DFT results

Within r2SCAN, Sc5Pd4Au (P4/mmm) is found to have a plasma frequency of 6.00 eV, a rms Fermi velocity of 6.27 ×10⁵ m/s, a resistivity times mean free path of 8.85 ×10⁻¹⁶ Ω m², a lowest plasma frequency of 5.69 eV, a highest plasma frequency of 6.16 eV and a resistivity times mean free path along best axis of 8.46 ×10⁻¹⁶ Ω m².
Au4Ca2Ga3Mg (P-4m2) was studied in r2SCAN (remark: metallic, and in good metals electrons carry most of the heat), where its bulk over shear modulus equals 4.12, its longitudinal sound speed equals 3.40 km/s, its transverse sound speed equals 1.46 km/s, its mean sound speed equals 1.65 km/s, its Debye temperature equals 178 K and its minimum lattice thermal conductivity equals 0.47 W/(m K).
Ca2Cu3 (Immm) was studied in r2SCAN, where its states at the Fermi level per eV per atom of its element (Ca 3d) equals 0.46 and its states at the Fermi level per eV per atom of its element (Cu 3d) equals 0.069.
Within HSE06, SnTe2 (P6_3mc) is found to have a calculated band gap of 0.00 eV.
Within r2SCAN, CoSb2Ti5 (I4/mcm) is found to have a calculated band gap with spin-orbit coupling of 0.00 eV.
Within r2SCAN, Ba2In4Sr3 (P-3m1) is found to have an interband ε2 (3 eV) of 6.5 and an interband ε2 (5 eV) of 3.6.
As2LaY2 (P4/mbm) was studied in r²SCAN+rVV10, where its largest spin moment within a sphere equals 0.17 μB.
CNi6W6 (Fd-3m) was studied in r2SCAN, where its electrons per atom (filled shells, W 5d) equals 5.0, its band centre from the Fermi level (filled shells, W 5d) equals -3.16 eV, its electrons per atom (filled shells, Ni 3d) equals 8.8, its band centre from the Fermi level (filled shells, Ni 3d) equals -2.46 eV, its electrons per atom (filled shells, C 2p) equals 3.3 and its band centre from the Fermi level (filled shells, C 2p) equals -5.30 eV.
Li2ScSe4Y (P2/m) was studied in r2SCAN, where its nearest neighbours (Sc–Se) equals 2.73 Å, its nearest neighbours (Li–Se) equals 2.76 Å and its nearest neighbours (Y–Se) equals 2.83 Å.
Within r2SCAN, Pd12SiY4 (Im-3m) is found to have a nearest neighbours (Pd–Si) of 2.32 Å, a nearest neighbours (Pd–Pd) of 2.79 Å and a nearest neighbours (Y–Pd) of 2.96 Å.
Within r2SCAN, Au4MgMn (P4/mmm) is found to have a states at the Fermi level of 0.31 per eV per atom.
Within r²SCAN+rVV10, K3HBrCl (P21/m) is found to have a nearest neighbours (K–H) of 2.67 Å, a nearest neighbours (K–Cl) of 3.11 Å and a nearest neighbours (K–Br) of 3.29 Å.